amorphous indium-zinc oxide (1:2 In:Zn), O atom (of those within 4 Å) whose 1s level changes most at an O vacancy (charge +2) by r2SCAN with half a core hole (remark: such values missed their lab check; a learned potential made the glass; some sites aren't minima in HSE06; some sites include a lasting rearrangement of the glass) -> centroid of the O K-edge X-ray absorption spectrum from 528 to 548 eV, broadened by 1 eV, aligned to the experimental peak of ZnO and averaged over the 3 O sites coordinated by 2 In and 1 Zn 538.49 eV, centroid of the O K-edge X-ray absorption spectrum from 528 to 548 eV, broadened by 1 eV, aligned to the experimental peak of ZnO and averaged over the 8 O sites coordinated by 2 In and 2 Zn 538.44 eV, centroid of the O K-edge X-ray absorption spectrum from 528 to 548 eV, broadened by 1 eV, aligned to the experimental peak of ZnO and averaged over the 10 O sites coordinated by 1 In and 3 Zn 538.53 eV, 5-site mean of the normalised first moment M1/M0 of the O K-edge XAS for absorbers bonded to 4 Zn (528–548 eV integration window, 1 eV broadening, calibrated against the measured ZnO peak) 538.66 eV, mean change in the oxygen K-edge X-ray absorption onset energy of the same atom on introducing the defect (31 sites) -0.22 eV, O K-edge absorption onset shift relative to the same atom without the defect, minimum over 31 sites -0.84 eV
amorphous 1:1:4 indium-gallium-zinc oxide, O atom (of those within 4 Å) whose 1s level changes most at an O vacancy (charge +2) by r2SCAN with half a core hole (remark: such values missed their lab check; a learned potential made the glass; some sites include a lasting rearrangement of the glass) -> center of gravity of the O K-edge absorption from 528 to 548 eV (mean of the 5 sites coordinated to 1 In, 1 Ga and 1 Zn, with 1 eV broadening, energy scale calibrated to the measured ZnO peak) 538.70 eV, 4-site mean of the normalised first moment M1/M0 of the O K-edge XAS for absorbers bonded to 4 Zn (528–548 eV integration window, 1 eV broadening, calibrated against the measured ZnO peak) 538.73 eV, mean change in the oxygen K-edge X-ray absorption onset energy of the same atom on introducing the defect (24 sites) -0.19 eV, O K-edge absorption onset shift relative to the same atom without the defect, minimum over 24 sites -1.13 eV, O K-edge absorption onset shift relative to the same atom without the defect, maximum over 24 sites 0.63 eV, site-to-site variation in the shift of the oxygen K-edge onset (1σ, 24 sites) 0.50 eV